Mg on Ti's site in rutile TiO2 (space group P42/mnm) (charge -1, spin 1/2, about Cs symmetry, nucleus: Ti with 6 O at 1.91 to 2.02 Å, 4.54 Å from the atom with the most spin, mean of 2 alike) was studied in DD-PBE0 on HSE06 geometries (remark: this charge is never the stable one), where its isotropic ⁴⁷Ti hyperfine coupling a equals -0.27 MHz, its axial ⁴⁷Ti hyperfine coupling b (A∥ = a + 2b) equals -0.19 MHz, its quadrupole coupling eQVzz/h of ⁴⁷Ti equals -18.3 MHz and its net spin on the atom (in its Voronoi cell) equals 0.000 electrons.